DFT results

Q: What does r²SCAN give for vacancy-mediated Ge diffusion on the Al sublattice in theta-Al2O3 (path: the lowest for long-range travel along one line, charge -2) (remark: not checked against measurements)?
A: The migration energy ΔE_m is 3.00 eV, the migration volume (positive if pressure raises the barrier) is -1.8 Å³, the strain derivative of the migration barrier for biaxial strain in the (001) plane (tensile positive) is -27 meV/% and the change in migration barrier per unit tensile strain, uniaxial stress along [100] is 76 meV/%.

Task: estimate the PBEsol result for diffusion of the Al vacancy along the coincidence interface of Al3Sc(111) with N-terminated WC-type TaN(0001) (matched at 1:4 surface cells, rotated by 0°, TaN strained by -1.6% and -1.6%) (remark: the same calculation in r2SCAN missed its lab check; an idealized interface).
Answer: migration energy along [10-1] 1.20 eV, migration energy along [-12-1] 1.20 eV, lowest-direction migration energy relative to bulk 0.21 eV and migration barrier in the easiest direction minus the bulk's, plus the segregation energy -0.43 eV

Q: What does r²SCAN give for migration of the Hf interstitial in diamond-cubic Ge (path: the lowest for long-range travel, charge +2)?
A: The migration energy ΔE_m is 1.51 eV.

Task: estimate the PBEsol result for the Sc vacancy on the Al/Sc-terminated (100) surface of L1_2 Al3Sc (unreconstructed, termination with the lowest surface energy) (remark: the same calculation in r2SCAN missed its lab check on pure metals' adatoms).
Answer: migration activation energy 2.26 eV and activation energy for diffusion (formation + migration), stoichiometric crystal at 300 °C 2.82 eV